{"compound": "wurtzite GaN", "space_group": "P63mc", "system": "Pd on Ga's site, net spin 2 μB at charge +1 and 3 μB at charge 0", "method": "HSE06 hybrid DFT", "remark": "such barriers missed their lab check, and real ones can be far lower", "classical capture barrier from the configuration-coordinate curves (electron capture at charge +1) [eV]": 1.83, "Marcus capture barrier (electron capture at charge +1) [eV]": 2.42, "Marcus capture barrier (hole capture at charge 0) [eV]": 0.00}
{"compound": "monoclinic ZrO2", "space_group": "P21/c", "system": "Rh on Zr's site, net spin 2 μB at charge +1 and 1 μB at charge 0", "method": "r2SCAN meta-GGA", "remark": "the host also self-traps holes; from an extrapolated curve; such barriers missed their lab check, and real ones can be far lower", "classical capture barrier from the configuration-coordinate curves (hole capture at charge 0) [eV]": 0.00}
{"compound": "monoclinic HfO2", "system": "As at the O position, O site with 4 Hf ligands, mean bond length 2.20 Å, net spin moment 1 μB when the charge is +4 and 0 μB when it is +3", "method": "HISS", "remark": "it has rearranged away from the named sites; one charge is never the lowest (negative U); an unsure charge correction; the host also self-traps holes; such barriers missed their lab check, and real ones can be far lower", "classical capture barrier from the configuration-coordinate curves (hole capture at charge +3) [eV]": 0.28, "Marcus capture barrier (hole capture at charge +3) [eV]": 0.24}
{"compound": "monoclinic InGaZnO4", "space_group": "P2/m", "system": "Co at the Ga position, ordered cation arrangement, net magnetization 4 μB (q = 0), 3 μB (q = -1)", "method": "DD-r2SCAN", "remark": "such barriers missed their lab check, and real ones can be far lower", "classical capture barrier from the configuration-coordinate curves (electron capture at charge 0) [eV]": 0.04, "Marcus capture barrier (electron capture at charge 0) [eV]": 0.04, "classical capture barrier from the configuration-coordinate curves (hole capture at charge -1) [eV]": 0.52, "Marcus capture barrier (hole capture at charge -1) [eV]": 0.46}
{"compound": "4H-SiC", "system": "B at the C position, C(k) site, total magnetization 2 μ_B (q = +1) and 1 μ_B (q = 0)", "method": "DD-r2SCAN", "remark": "such barriers missed their lab check, and real ones can be far lower", "classical capture barrier from the configuration-coordinate curves (hole capture at charge 0) [eV]": 0.00, "Marcus capture barrier (hole capture at charge 0) [eV]": 0.01}
{"compound": "α-Al2O3", "system": "Os at the Al position, N↑ − N↓ equivalent to 3 μB at q = +2 and 2 μB at q = +1", "method": "DD-r2SCAN", "remark": "such barriers missed their lab check, and real ones can be far lower", "classical capture barrier from the configuration-coordinate curves (hole capture at charge +1) [eV]": 1.03, "Marcus capture barrier (hole capture at charge +1) [eV]": 0.95}
{"compound": "monoclinic Ga2O3", "system": "Te at the O position, O site with 3 Ga ligands, mean bond length 1.91 Å, net spin moment 1 μB when the charge is +1 and 0 μB when it is 0", "method": "HSE06 hybrid DFT", "remark": "one charge is never the lowest (negative U); the host also self-traps holes; from an extrapolated curve; such barriers missed their lab check, and real ones can be far lower", "classical capture barrier from the configuration-coordinate curves (hole capture at charge 0) [eV]": 0.40}
{"compound": "β-Si3N4", "system": "Se at the N position, on N bonded to 3 Si at 1.73 Å on average, magnetization 0 μB per cell at charge +1 and 1 μB per cell at charge 0, not the lowest-energy form at charge +1", "method": "r2SCAN meta-GGA", "remark": "one charge is never the lowest (negative U); one vibration describes it poorly; such barriers missed their lab check, and real ones can be far lower", "classical capture barrier from the configuration-coordinate curves (hole capture at charge 0) [eV]": 0.18}